Within detailed balance with unit sticking on r2SCAN+rVV10//rev-vdW-DF2, SiBr3I/Mo5Si3(110) (Si-terminated) (remark: the same calculation in rev-vdW-DF2 missed its lab check on binding energies) is found to have a log₁₀ of the desorption rate coefficient in s⁻¹ at 200 °C of 9.6, a log₁₀ of the desorption rate coefficient in s⁻¹ at 300 °C of 10.8 and a log₁₀ of the desorption rate coefficient in s⁻¹ at 400 °C of 11.6.
Ta on Hf's site next to interstitial O in HfZrO4 [Pc] (an ordered alloy, in its lowest form at each charge) was studied in r²SCAN (remark: not checked against measurements), where its ε(1+/1−) − Ev equals 1.29 eV, its ∂(ε(+1/-1) − E_VBM)/∂P equals -2 meV/GPa and its rate of change with pressure of EC − ET for the (+1/-1) level equals 15 meV/GPa.
A surface In atom (bonded to 3 As, and to F of the adsorbate; 0.5 Å below the adsorbate-free surface's top heavy atom) beside reacted SF6 (split into F3S (with no bond to the surface), F (on In), F (on As) and F (on Ga)) on pristine In0.5Ga0.5As (110) facet (coverage = 0.69/nm2) was studied in r2SCAN ΔSCF on r2SCAN+rVV10 geometries (remark: its lab check passed, but had no case like this; the alloy is an ordered stand-in; its calibration, in a metal, may not carry over; other products may be lower), where its BE(In 3d5/2) relative to E_vac of the surface prior to adsorption (single-line experimental calibration) equals 449.34 eV.
Within r2SCAN on r2SCAN+rVV10 geometries, γ-InSe in space group R3m with Si on 3.12% of its In sites, N(Si) = 5.3×10²⁰ cm⁻³ (layered bulk, q = 0 dopants in a periodic supercell, site adjacent to 3 Se and 1 In on the +z side of its layer, cell fixed at the host r2SCAN+rVV10 lattice, dopant site 3m, spin-orbit coupling not included) (remark: the same calculation in HSE06 missed its lab check; another form is close in energy, and other methods may prefer it; the sampled k-points may miss some valleys) is found to have an optical effective mass of the conduction electrons of 0.374 m₀ and a bare plasma energy of 1.40 eV.
a bilayer of GaSe-type Ga2SeTe (Te-Ga-Ga-Se from the bottom) on ZrSe2 sliding from AbC AccA to AbC BaaB stacking (stacking order: bottom → top, anions: uppercase, in-plane lattices: strained to match) was studied in optB86b-vdW (remark: not checked against measurements), where its in-plane lattice constant equals 3.848 Å.
Within harmonic transition-state theory on RPBE//rev-vdW-DF2, the reaction Co(iPr-amd)2* → Co(CH3CH(CH2)NC(CH3)NCH(CH3)CH3)(iPr-amd)* + H* on Co/Si-terminated CoSi(100) precovered with 20.5 Co per nm² (1.56 nm² cell, iPr-amd: N,N'-diisopropylacetamidinate) (remark: may include the slab's own magnetism; may be too fast, as any rise to the separated fragments isn't counted; may be bound too weakly, as this method favours another spin) is found to have a log10 of the forward rate constant in s⁻¹ at 200 °C of 5.2, a log10 of the forward rate constant in s⁻¹ at 300 °C of 6.5, a log10 of the forward rate constant in s⁻¹ at 400 °C of 7.4 and a log10 of the probability of reaction per surface impingement from the gas at 300 °C of -11.5.
Within PBEsol on HSE06 geometries, the N–C complex (N_O–C_N) in sinoite (N2OSi2) (charge +1, spin 1/2, about C1 symmetry, nucleus: Si with 3 N at 1.65 to 1.71 Å and 1 C at 1.83 Å, 1.71 Å from the atom with the most spin) is found to have an integrated spin magnetization in the atom's Voronoi volume of 0.035 electrons.
oxygen interstitial close to the amorphous HfO2/amorphous InGaZnO4 interface (d = 4.5 Å from interface 2 into a-InGaZnO4, bonding: 2 O (q = +2), 1 In + 2 Zn (q = -2)) was studied in r²SCAN (remark: one site in one model; a metastable level in HSE06; the glass itself may hold the carrier; the defect moves or rebonds away from this site; not converged with the cell's size; its depth differs with its charge; the same calculation in HSE06 missed its lab check), where its ε(-1/-2) − E_VBM, a-InGaZnO4 equals 0.94 eV.
The band of the antisymmetric deformation of CH3 bonded to N (mixed with the umbrella of CH3 bonded to N; the highest in wavenumber of 3 such; one mode per cell) at the reacting site after the step SiMe3(NMe2) → SiMe3* + NMe2* on (2×2)-O/Ru(0001), 0.25 ML in hcp hollow sites (A_cell = 1.0 nm²) was studied in rev-vdW-DF2 (remark: such values missed their lab check in r2SCAN+rVV10; the product may have lower forms), where its band position (harmonic approximation) equals 1490 cm-1.
Within RPBE//rev-vdW-DF2, the surface reaction Ti(CH2)Cl3_ads → TiCl3_ads + CH2_ads at the Si/Ti-terminated (0001) surface of Ti5Si3 (remark: the program warned about an electronic state; the top lies below the separated reactants or products) is found to have an intrinsic activation energy of the surface step, from the adsorbed reactant of -0.04 eV.
The band of the C-C stretch of CH bonded to two C (mixed with the bend of CH bonded to Al and two C; bend of CH bonded to two C and Ru; the 4th highest in wavenumber of 4 such; one mode per cell) at the reacting site after the step RuCp2 → Ru(C5H5)* + C5H5* on Al(111) (clean) (A_cell = 1.1 nm²) was studied in rev-vdW-DF2 (remark: the product may have lower forms), where its d_avg of the bonds involved in the stretching mode equals 1.426 Å.
A surface Hf atom (bonded to 3 O and 4 F, and to N of the adsorbate; 2.2 Å below the adsorbate-free surface's top heavy atom) beside intact adsorbed benzotriazole on F-terminated m-HfO2(-111) (18.3 F nm⁻²) (coverage = 0.76/nm2) was studied in r2SCAN ΔSCF on r2SCAN+rVV10 geometries (remark: its lab check passed, but had no case like this; the surface is metastable, as it has a lower form; a bond of the surface opens; less sure for a transition metal in a compound), where its Hf 4f7/2 relative binding energy (substrate line set to zero) equals 0.72 eV, its Hf 4f7/2 initial-state shift vs. the substrate line equals 0.53 eV and its screening component of the substrate-referenced hafnium 4f7/2 binding-energy shift equals 0.19 eV.